First-principles data

r2SCAN meta-GGA predicts that a (010)-oriented monoclinic Cd₅S₂Se₂Te surface (Cm) (8.6 Å thin film) has an IP of 6.0 eV.
r2SCAN+rVV10 gives a (010)-oriented monoclinic PbCdOCl₂ surface (P2₁/c) (18.1 Å thin film) an IP of 7.1 eV.
DFT-LDA gives a (11-20)-oriented rhombohedral Cd₄ZnSeTe₄ surface (R3m) (6.7 Å thin film) an IP of 5.6 eV.
DFT-LDA gives a nanosheet of orthorhombic WSTe (Pmma) (1-layer-thick film) an IP of 5.0 eV.
r2SCAN+D3(BJ) gives a sheet of Na2PdCl6 (R-3) (1 layer) an IP of 8.2 eV.
r2SCAN+D3(BJ)-ATM predicts that the (111) surface of Ca2RuH6 (Fm-3m) (8.2 Å film) has an IP of 4.1 eV.
SOGGA predicts that a (110) film of Sr2V2O7 (about 12 Å thick (on the ordered crystal's own axes), with S for the outermost O) has an IP of 6.3 eV.
r2SCAN meta-GGA predicts that a (010)-oriented monoclinic MgBe₂Se₃ surface (Cc) (11.5 Å thin film) has an IP of 6.1 eV.
r2SCAN+D3(BJ) gives a sheet of InGaSSe (Cm) (1 layer) (remark: doubtful) an IP of 5.7 eV.
EV93 gives Te substituting for S (site 4 of 4) in a sheet of Hf3TiS4Se4 (1 in 12) an IP of 5.4 eV.
mBEEF gives a sheet of TaSe2H (R3m) (2 layers) an IP of 6.2 eV.
DFT (PBEsol) predicts that a (11-20)-oriented rhombohedral Cd₂Zn₂Se₃Te surface (R3m) (6.3 Å thin film) has an IP of 5.5 eV.
WC predicts that the (001) surface of Mg2NF (I41/amd) (10.0 Å film) has an IP of 4.1 eV.
HSE06 hybrid DFT gives a (100)-oriented orthorhombic InGa₃AlP₅ surface (Imm2) (3.9 Å thin film) an IP of 5.9 eV.
HSE06 hybrid DFT predicts that a neutral As-on-Sb antisite defect (As_{Sb}) (3-fold site) in a sheet of Sb₃AsS₆ (40 atoms per supercell) (remark: doubtful) has an IP of 5.9 eV.
DFT-LDA gives a sheet of SnS (Cmc21) (3 layers) an IP of 4.8 eV. Experiment gives SnS (Pnma) an ionisation energy of 4.71 eV (single crystal, 300 K, XPS).
HISS predicts that a (010)-oriented orthorhombic Sc₂S₂Te surface (Immm) (5.1 Å thin film) has an IP of 6.5 eV.
rVV10 gives a nanosheet of rhombohedral Sr₂TeBr₂ (R-3m) (1-layer-thick film) an IP of 5.9 eV.
r2SCAN meta-GGA gives a (100)-oriented orthorhombic Sr₂MgSb₂ surface (Cmc2₁) (7.1 Å thin film) an IP of 3.8 eV.
r2SCAN meta-GGA gives a (010)-oriented orthorhombic MgPb₂Sn₂Se₅ surface (Imm2) (12.0 Å thin film) an IP of 4.4 eV.
r2SCAN+rVV10 gives a (100)-oriented orthorhombic Pb₂CdS₃ surface (Imm2) (8.4 Å thin film) an IP of 5.0 eV.
TASK gives a (11-20)-oriented hexagonal YPdAs surface (P6₃mc) (8.6 Å thin film) an IP of 3.5 eV.
HISS predicts that a nanosheet of CoFCl has an IP of 8.5 eV.
HSE06 hybrid DFT predicts that a (100)-oriented tetragonal In₄GaAs₄Sb surface (I-4m2) (4.3 Å thin film) has an IP of 5.1 eV.
HSE06 hybrid DFT gives the (010) surface of Mg2CdZnSe4 (Cm) (6.3 Å film) an IP of 6.5 eV.
r2SCAN+D3(BJ) predicts that a nanosheet of monoclinic ZrSnS₂Se₂ (C2/m) (3-layer-thick film) has an IP of 6.5 eV.
DFT (PBEsol) gives the (100) surface of HgTlCl (P4/nmm) (4.4 Å film) an IP of 5.7 eV.
HSE06 hybrid DFT predicts that a (11-20)-oriented rhombohedral ZnSiO₃ surface (R3m) (6.3 Å thin film) has an IP of 7.4 eV.
DFT (PBEsol) predicts that a (010)-oriented orthorhombic TlHgCl₃ surface (Pnma) (8.6 Å thin film) has an IP of 6.7 eV.
mTASK predicts that a (100)-oriented orthorhombic CsRbPdS₂ surface (Imm2) (11.0 Å thin film) has an IP of 1.8 eV.
HISS predicts that a nanosheet of monoclinic CoSeBr (C2/m) (2-layer-thick film) has an IP of 6.8 eV.
DFT-LDA gives a (100)-oriented monoclinic LiAs surface (P2₁/c) (10.2 Å thin film) an IP of 3.9 eV.